inward diffusion of nitrogen at the Si-terminated (10-11) face of hexagonal MoSi2, most weakly bound N adatom at a coverage of 5.6 atoms/nm² (4 per cell), the rest remaining adsorbed, from its most stable surface site to its most stable subsurface site within 2.15 Å of the surface / r2SCAN+rVV10 on rescaled rev-vdW-DF2 geometries (remark: not checked against measurements; the layer reconstructs the surface, and other reconstructions may be lower; metastable, as a structure with another adatom moved lies lower; a whole plane shifted sideways, so it may depend on the slab's size; a lower route may have been missed; the saddle leads to a state with another adatom moved) / overall electronic energy barrier (w/o ZPVE) 1.35 eV
amorphous In-Ga oxide (In:Ga = 1:2), O atom (neighbours Ga at 1.86 Å (which has 4 O), Ga at 2.12 Å (5 O), In at 2.18 Å (6 O), In at 2.20 Å (6 O)), defect-free, quenched sample 1, 1 eV broadening, energy scale calibrated to ZnO's measured peak / r2SCAN with a full core hole (remark: such values missed their lab check; a learned potential made the glass) / O K-edge onset energy (σ = 0.25 Mb) 532.41 eV / O K-edge XAS intensity-weighted average energy (IWAE, 528–548 eV) 538.74 eV / 1st peak energy in O K-XANES (of 3 peaks) 534.4 eV / position of the 2nd of 3 oxygen K-edge absorption peaks 539.1 eV / O K-edge absorption peak energy (3rd of 3 peaks) 544.5 eV
monoclinic ZrO2 in P21/c, Sc on Zr's site next to a vacancy of O, charge +2, spin 1/2, on the O site with 3 Zr at a mean 2.09 Å, about C1 symmetry, nucleus: Zr with 6 O at 2.03 to 2.26 Å, 3.61 Å from the atom with the most spin / r2SCAN on HSE06 geometries / integrated spin magnetization in the atom's Voronoi volume -0.001 electrons
diamond-cubic germanium, Ti at an interstitial site (Ti(i)), at the measured lattice, charge +1, spin 3/2, about Td symmetry, nucleus: Ge with 4 Ge at 2.45 Å, 8.49 Å from the atom with the most spin, mean of 12 alike / PBEsol on HSE06 geometries / integrated spin magnetization in the atom's Voronoi volume 0.003 electrons
reaction Ni(CH2CHCH2)(Cp)* → Ni(cyclo[CCHCHCHCH])(CH2CHCH2)* + H* on Al/Ni-terminated NiAl(110) precovered with 12.8 Al per nm², lateral cell area: 0.94 nm² / RPBE//rev-vdW-DF2 (remark: the surface itself rearranges; a lower path, on which other bonds change too, may exist; it binds differently on the clean surface) / ETS(covered) − ETS(clean), both relative to the gas phase 0.07 eV
diamond cubic Si in Fd-3m, Bi on Si's site next to Te on Si's site, net spin 0 μB at charge +1 and 1 μB at charge 0 / r2SCAN meta-GGA (remark: it has rearranged away from the named sites; depends on the cell's size; such values missed their lab check) / full width at half maximum of the emission band at 0 K for hole capture at charge 0 0.06 eV
amorphous In-Ga-Zn oxide (In:Ga:Zn = 4:1:1), In atom (with a share of the trapped electrons; neighbours O at 2.09, 2.11 and 2.15 Å; nearest metal In at 2.85 Å; 3.78 Å from the defect) at interstitial H (charge -1; as a hydroxyl; nearest metals Ga at 2.4 Å, In at 2.7 Å, In at 2.7 Å, In at 2.9 Å and In at 3.1 Å) / r2SCAN meta-GGA (remark: not checked against measurements; a learned potential made the glass; metals trap two of the electrons, and in HSE06 such forms are almost never as stable as charge +1; includes a lasting rearrangement of the glass; without the cell's charged background, about 0.2 eV higher per unit of positive charge; with the core hole its sign may differ) / In 1s XPS binding energy shift (initial-state approximation) referenced to the mean of all In sites in the defect-free film 0.93 eV / change in the atom's initial-state In 1s binding energy on introducing the defect 0.53 eV
amorphous In-Ga-Zn oxide (In:Ga:Zn = 2:1:2), O atom (bonded to 2 In, 1 Ga and 1 Zn; 3.09 Å from the defect) at interstitial H (charge -1; as a hydroxyl; nearest metals Zn at 2.4 Å, In at 2.5 Å, Zn at 2.6 Å, Zn at 3.0 Å and In at 3.0 Å) / LAK on r2SCAN geometries (remark: such values missed their lab check; a learned potential made the glass; it may ionize in a larger cell; metals trap two of the electrons, and in HSE06 such forms are almost never as stable as charge +1; includes a lasting rearrangement of the glass) / ¹⁷O QCC (C_Q) 3.39 MHz
Cu2Al3 in P-3m1, #164, free-standing 1.84 nm thick (10-10) film, 16-atomic-layer slab, Al termination on both surfaces, 300 K, current ∥ [1-210], atomic-sphere projection / r2SCAN meta-GGA / relative contribution of atomic layer 1 from the top (aluminum) to the ballistic conductance 5.5 % / layer-resolved ballistic conductance fraction (layer 2 from the top, mixed Al–Cu plane) 10.3 % / layer-resolved ballistic conductance fraction (layer 3 from the top, mixed Al–Cu plane) 8.4 % / relative contribution of atomic layer 4 from the top (aluminum) to the ballistic conductance 2.5 % / layer-resolved ballistic conductance fraction (layer 5 from the top, mixed Al–Cu plane) 7.1 % / layer-resolved ballistic conductance fraction (layer 6 from the top, mixed Al–Cu plane) 7.6 %
disilicon dinitride oxide in Cmc2_1, #36, cleavage on the (110) plane, Si2N2O-type (a > b > c), N termination on both surfaces, cleavage between atomic layers 1.47 Å apart / r2SCAN meta-GGA (remark: on a k-mesh that may miss the band edges) / theoretical bandgap at a rigid opening displacement of 1.4 Å 2.13 eV / theoretical bandgap at a rigid opening displacement of 1.9 Å 1.54 eV / theoretical bandgap at a rigid opening displacement of 2.6 Å 1.22 eV / theoretical bandgap at a rigid opening displacement of 3.6 Å 1.14 eV
amorphous ternary oxide containing gallium and zinc in a mole ratio of 5 to 1, H atom (of a hydroxyl; nearest O at 1.001 and 1.63 Å; its O has Ga at 1.86 Å (which has 4 O), Ga at 1.89 Å (4 O)) at an O vacancy holding two H (charge +2; as one H on metal and a hydroxyl; the missing O was bonded to 3 Ga; nearest metals Ga at 1.6 Å, Ga at 2.6 Å, Ga at 3.0 Å, Ga at 3.3 Å and Ga at 3.3 Å) / LAK on r2SCAN geometries (remark: such values missed their lab check, which had only other elements; a learned potential made the glass) / ²H NMR quadrupolar coupling parameter C_Q 0.191 MHz / asymmetry parameter of the nuclear quadrupole interaction 0.07
bulk diffusion of Co in Cu / RPBE+D4 (remark: the same calculation in r2SCAN missed its lab check) / energy of substitutional Co relative to the lowest-energy Co configuration there 0.00 eV / relative energy of the substitutional Co–vacancy pair on Cu sites, referenced to the most stable Co state there 1.70 eV
α-cristobalite SiO2(101) with 4.9 single silanols per nm², reaction O-Ga(NMe2)2* + NH3 → O-Ga(NH2)(NMe2)* + HNMe2 (co-reactant's ligand exchange; following O-H* + Ga(NMe2)3 → O-Ga(NMe2)2* + HNMe2; the grafted Ga is bonded to one O and one OH of the surface), 1.63 nm² cell / r2SCAN+rVV10 / ΔZPE (separated reactants → separated products) 0.04 eV
hexagonal lanthanum oxide in P-3m1, #164, Sb on the La site (Sb(La)), μ_tot(q = +2) = 0 μB, μ_tot(q = +1) = 1 μB, q = +2 in a metastable atomic configuration / HSE06 hybrid DFT (remark: one charge is never the lowest (negative U); such barriers missed their lab check, and real ones can be far lower) / Marcus barrier height for electron trapping at the defect with charge +2 0.53 eV
the gas-phase protolysis TaH3Cp2 + HCl → TaH2Cp2Cl + H2 / transition-state theory with Eckart tunneling on PBE0-D3(BJ)//ωB97X-D3(BJ) (remark: the same calculation in ωB97M-V missed its lab check on rates) / decadic logarithm of the reaction rate constant in cm³ per molecule per second at 100 °C in the high-pressure limit -22.4 / decadic logarithm of the reaction rate constant in cm³ per molecule per second at 200 °C in the high-pressure limit -20.3 / decadic logarithm of the reaction rate constant in cm³ per molecule per second at 300 °C in the high-pressure limit -18.9 / decadic logarithm of the reaction rate constant in cm³ per molecule per second at 400 °C in the high-pressure limit -17.9
PtAl in P2_13, #198, free-standing 0.73 nm thick (100) film, ordered adsorption of 4.2 F atoms per nm² on the upper surface of a film 6 atomic layers thick, both surfaces ending in Al/Pt and cut 0.92 Å above the next Al/Pt layer, current flow at 300 K along the in-plane <100> direction that conducts less / PBEsol + non-self-consistent spin-orbit coupling on rescaled r2SCAN geometries (remark: not checked against measurements) / ballistic conductance per width G/W at -0.2 eV relative to the Fermi level 3.36 G₀/nm / ballistic conductance per width G/W at -0.1 eV relative to the Fermi level 3.16 G₀/nm / ballistic conductance per width G/W at +0.1 eV relative to the Fermi level 3.45 G₀/nm / ballistic conductance per width G/W at +0.2 eV relative to the Fermi level 3.74 G₀/nm